First-principles data

[r2SCAN ΔSCF on r2SCAN+rVV10 geometries] clean Pt(111), surface Pt atom (bonded to 9 Pt, and to Cl of the adsorbate; 0.1 Å above the adsorbate-free surface's top heavy atom) beside intact adsorbed MoO2Cl2, adsorbed at a surface density of 0.94 × 10¹⁴ per cm² (remark: its lab check passed, but had no case like this; partly dissociated, with a bond stretched by over 18%): BE(Pt 4f7/2) relative to the Fermi edge with single-line experimental calibration = 71.28 eV, Pt 4f7/2 chemical shift referenced to the substrate's own Pt 4f7/2 line = 0.22 eV, initial-state contribution to the Pt 4f7/2 core-level shift relative to the substrate peak = 0.09 eV, core-hole screening contribution to the Pt 4f7/2 BE shift relative to the substrate signal = 0.13 eV
[r2SCAN+rVV10 with HSE06 band edges] GeAsSe in Pnna, No. 52, Pd interstitial defect (remark: a lower state may be missing; less sure for a partly filled d or f shell): charge-state transition level (+1/+2) referenced to the VBM = 0.45 eV, charge-state transition level (+1/+2) under the CBM = 1.82 eV, charge-state transition level (0/+1) referenced to the VBM = 0.74 eV, charge-state transition level (0/+1) under the CBM = 1.53 eV